## clean GaN(10-10), C atom (in C6O5W; bonded to O and W; one of 4 alike) of reacted W(CO)6 (split into C6O5W (on Ga and N) and O (on Ga)), θ = 1.01 nm⁻²
PBEsol ΔSCF on r2SCAN+rVV10 geometries results
remark: its lab check passed, but had no case like this; other products may be lower; less sure, as electrons probably drifted into a level that the hole pulls down
C 1s core ionization energy (relative to the vacuum level of the surface with no adsorbate, calibrated using one experimental peak): 291.83 eV

## pristine Co(0001), C atom (in CH3N; bonded to 3 H and N) of the adsorbed product of the step NMe2* → NMe* + CH3* (earlier: NMe2 is adsorbed alone), θ = 1.19 nm⁻²
PBEsol ΔSCF on r2SCAN+rVV10 geometries results
remark: its lab check passed, but had no case like this; the product may have lower forms
C 1s core-level binding energy (CLBE, Fermi-level reference, aligned to one measured peak): 285.12 eV

## pristine Cu(111), C atom (in C8H13Pt; bonded to 3 H and Pt; one of 2 alike) of the adsorbed product of the step Pt(MeCp)Me3 → Pt(MeCp)Me2* + Me*, θ = 1.14 nm⁻²
PBEsol ΔSCF on r2SCAN+rVV10 geometries results
remark: its lab check passed, but had no case like this; the product may have lower forms
C 1s core-level binding energy (CLBE, Fermi-level reference, aligned to one measured peak): 283.90 eV

## hydroxylated monoclinic HfO2(-111), with 2.3 terminal OH, 2.3 bridging OH and 2.3 H2O per nm², C atom (in C4F5; bonded to 2 C and F; C-C 1.33 to 1.43 Å, C-F 1.36 Å) of reacted hexafluorobutadiene (split into F (on Hf) and C4F5 (on O)), coverage 0.76 per nm²
PBEsol ΔSCF on r2SCAN+rVV10 geometries results
remark: its lab check passed, but had no case like this; other products may be lower
C 1s core ionization energy (relative to the vacuum level of the surface with no adsorbate, calibrated using one experimental peak): 292.11 eV

## pristine β-Si3N4(0001), C atom (bonded to H, 2 C and Ru; one of 6 alike) of intact adsorbed Ru(EtCp)2, θ = 0.67 nm⁻²
PBEsol ΔSCF on r2SCAN+rVV10 geometries results
remark: its lab check passed, but had no case like this; the surface is metastable, as it has a lower form; partly dissociated, with a bond stretched by over 18%
C 1s core ionization energy (relative to the vacuum level of the surface with no adsorbate, calibrated using one experimental peak): 290.33 eV

## hydroxylated (111) surface of bixbyite-type In2O3 with a bridging OH coverage of 3.4 nm⁻², C atom (in CHO2; bonded to H and 2 O) of the adsorbed product of the step OH* + HCOOH → O2CH* + H2O, θ = 0.56 nm⁻²
HSE06 ΔSCF on r2SCAN+rVV10 geometries results
remark: the product may have lower forms; less sure, as electrons probably drifted into a level that the hole pulls down
C 1s core ionization energy (relative to the vacuum level of the surface with no adsorbate, calibrated using one experimental peak): 293.29 eV

## (101) face of alpha-cristobalite SiO2 carrying 4.9 hydroxyls per square nanometre as single silanols, C atom (in C8H24N4O3Ta; bonded to 2 H, N and O) of the adsorbed product of the step O-Ta(NMe2)4* + O3 → O-Ta(NMe2)3(NMeCH2-OOOH)* (earlier: Ta(NMe2)5 binds at O-H and loses NMe2 as HNMe2), θ = 0.61 nm⁻²
HSE06 ΔSCF on r2SCAN+rVV10 geometries results
remark: its lab check passed, but had no case like this; the product may have lower forms
C 1s core ionization energy (relative to the vacuum level of the surface with no adsorbate, calibrated using one experimental peak): 292.40 eV

## Ru(0001)-(2×2) with 0.25 ML of O in hcp sites, C atom (bonded to 2 H, N and C; C-N 1.47 Å, C-C 1.52 Å; one of 2 alike) of intact adsorbed SiH2(NEt2)2, θ = 0.57 nm⁻²
r2SCAN ΔSCF on r2SCAN+rVV10 geometries results
remark: its lab check passed, but had no case like this; partly dissociated, with a bond stretched by over 18%; at best metastable, as a reacted form is lower; a bond of the surface opens
C 1s core-level binding energy (CLBE, Fermi-level reference, aligned to one measured peak): 285.46 eV